At the r²SCAN level, CaLa4Ru2 (P21/m) shows a site moments (Ca) of 0.03 μB.

According to r²SCAN, Co5In (Cmmm) has a site moments (In) of -0.04 μB.

According to r²SCAN, CrGaMg₂N₄ (#31) has a site moments (Cr) of 0.84 μB.

According to r2SCAN+U, F₆K₄Mn (#167) has a site moments (Mn) of 4.26 μB and a site moments (F) of 0.03 μB.

According to r2SCAN+rVV10, LiS₄UY (#74) has a site moments (U) of 1.89 μB.

At the r2SCAN+U+rVV10 level, CrF₅ (chromium pentafluoride) (#15) shows a site moments (Cr) of 0.85 μB.

At the r²SCAN level, FeZn2 (Cmcm) shows a site moments (Fe) of 2.72 μB.

At the r²SCAN level, MnO₁₂Pu₃Tl₄ (#229) shows a site moments (Mn) of 4.20 μB and a site moments (Pu) of 2.16 μB.

At the r²SCAN level, RuTa₆V₅ (#71) shows a site moments (Ru) of 0.03 μB.

According to r2SCAN+U, CrF₆La (#166) has a site moments (Cr) of 2.39 μB.

At the r2SCAN+rVV10 level, PuSbCl6 (R-3) shows a site moments (Pu) of 4.71 μB.

According to r²SCAN, Ag₂CuF₆H (#31) has a site moments (Ag) of -0.28 μB and a site moments (Cu) of 0.66 μB.